Simulation summary

NbN (P-6m2, no. 187), Sb diffusion via vacancies, substitutional on the N site, paired with V_N / optB86b-vdW on r2SCAN geometries (remark: not checked against measurements; a structure wasn't relaxed in its final electronic state) / binding energy of the solute–vacancy pair (positive values mean binding): 0.44 eV
RuTi (Pm-3m), Sc migration by the vacancy mechanism, on Ti's site, paired with a vacancy of Ti / RPBE on r2SCAN geometries (remark: not checked against measurements) / binding energy of the solute–vacancy pair (positive values mean binding): -0.08 eV
RhAl (Pm-3m), Y migration by the vacancy mechanism, on Al's site, paired with a vacancy of Al / PBEsol on r2SCAN geometries (remark: not checked against measurements) / binding energy of the solute–vacancy pair (positive values mean binding): 0.08 eV
Ta2N (P-31m, no. 162), Y diffusion via vacancies, substitutional on the Ta site, paired with V_Ta / PBEsol on r2SCAN geometries (remark: not checked against measurements) / binding energy of the solute–vacancy pair (positive values mean binding): 0.11 eV
VN (P-6m2), Pd migration by the vacancy mechanism, on N's site, paired with a vacancy of N / RPBE on r2SCAN geometries (remark: not checked against measurements; the host rearranges differently round the pair and the lone vacancy) / binding energy of the solute–vacancy pair (positive values mean binding): 0.94 eV
TiN (Fm-3m, no. 225), In diffusion via vacancies, substitutional on the N site, paired with V_N / r2SCAN (remark: not checked against measurements) / binding energy of the solute–vacancy pair (positive values mean binding): 0.26 eV
Ti3SiC2 (P6_3/mmc, no. 194), Zn diffusion via vacancies, substitutional on the Si site, paired with V_Si / RPBE on r2SCAN geometries (remark: not checked against measurements) / binding energy of the solute–vacancy pair (positive values mean binding): -0.02 eV
Ni2Al3 (P-3m1, no. 164), Rh diffusion via vacancies, substitutional on the Ni site, paired with V_Ni / r2SCAN (remark: not checked against measurements) / binding energy of the solute–vacancy pair (positive values mean binding): 0.05 eV
ZrC (Fm-3m, no. 225), Sn diffusion via vacancies, substitutional on the C site, paired with V_C / r2SCAN (remark: not checked against measurements) / binding energy of the solute–vacancy pair (positive values mean binding): 0.18 eV
RuSi (Pm-3m, no. 221), Rh diffusion via vacancies, substitutional on the Ru site, paired with V_Ru / RPBE on r2SCAN geometries (remark: not checked against measurements) / binding energy of the solute–vacancy pair (positive values mean binding): 0.18 eV
NiSi2 (Fm-3m, no. 225), Cr diffusion via vacancies, substitutional on the Ni site, paired with V_Ni / RPBE on r2SCAN geometries (remark: not checked against measurements) / binding energy of the solute–vacancy pair (positive values mean binding): 0.07 eV
Ti2CN (I4_1/amd, no. 141), Sb diffusion via vacancies, ordered alloy, substitutional on the Ti site, paired with a Ti vacancy / optB86b-vdW on r2SCAN geometries (remark: not checked against measurements) / binding energy of the solute–vacancy pair (positive values mean binding): 0.43 eV
CuAl2 (I4/mcm, no. 140), Sb diffusion via vacancies, substitutional on the Al site, paired with V_Al / optB86b-vdW on r2SCAN geometries (remark: not checked against measurements) / binding energy of the solute–vacancy pair (positive values mean binding): 0.26 eV
ScAl (Pm-3m), Mn migration by the vacancy mechanism, on Al's site, paired with a vacancy of Al / optB86b-vdW on r2SCAN geometries (remark: not checked against measurements) / binding energy of the solute–vacancy pair (positive values mean binding): -0.04 eV
NbC (Fm-3m, no. 225), In diffusion via vacancies, substitutional on the C site, paired with V_C / RPBE on r2SCAN geometries (remark: not checked against measurements; the ideal crystal is unstable in this method) / binding energy of the solute–vacancy pair (positive values mean binding): -0.05 eV
PtAl2 (Fm-3m, no. 225), Y diffusion via vacancies, substitutional on the Al site, paired with V_Al / r2SCAN (remark: not checked against measurements; may not be converged with the cell's size) / binding energy of the solute–vacancy pair (positive values mean binding): 0.71 eV
MoN (Pnma, no. 62), Rh diffusion via vacancies, on the Mo site, paired with a V_Mo, axes b < c < a / RPBE on r2SCAN geometries (remark: not checked against measurements; the perfect host can distort, which makes this less sure) / binding energy of the solute–vacancy pair (positive values mean binding): 0.36 eV
HfC (Fm-3m, no. 225), Y diffusion via vacancies, substitutional on the Hf site, paired with V_Hf / RPBE on r2SCAN geometries (remark: not checked against measurements) / binding energy of the solute–vacancy pair (positive values mean binding): 0.74 eV
Ti5Si3 (P6_3/mcm, no. 193), Sb diffusion via vacancies, starting from Sb_Ti + V_Ti, lowest-energy pair with Sb moved to the Si site / r2SCAN (remark: not checked against measurements; the host rearranges differently round the pair and the lone vacancy) / binding energy of the solute–vacancy pair (positive values mean binding): 0.43 eV
IrSi (Pnma, no. 62), Rh diffusion via vacancies, at an Ir lattice site with a paired Ir vacancy, cell axes ordered b < a < c / PBEsol on r2SCAN geometries (remark: not checked against measurements) / binding energy of the solute–vacancy pair (positive values mean binding): 0.01 eV
HfN (Fm-3m), Sn migration by the vacancy mechanism, on N's site, paired with a vacancy of N / PBEsol on r2SCAN geometries (remark: not checked against measurements) / binding energy of the solute–vacancy pair (positive values mean binding): 0.30 eV
TiC (Fm-3m, no. 225), Fe diffusion via vacancies, substitutional on the C site, paired with V_C / PBEsol on r2SCAN geometries (remark: not checked against measurements) / binding energy of the solute–vacancy pair (positive values mean binding): 0.08 eV
TiTaN2 (I4_1/amd, no. 141), Sn diffusion via vacancies, ordered alloy, substitutional on the N site, paired with a N vacancy / RPBE on r2SCAN geometries (remark: not checked against measurements) / binding energy of the solute–vacancy pair (positive values mean binding): 0.73 eV
IrAl (Pm-3m, no. 221), Re diffusion via vacancies, substitutional on the Ir site, paired with V_Ir / PBEsol on r2SCAN geometries (remark: not checked against measurements; may not be converged with the cell's size) / binding energy of the solute–vacancy pair (positive values mean binding): -0.18 eV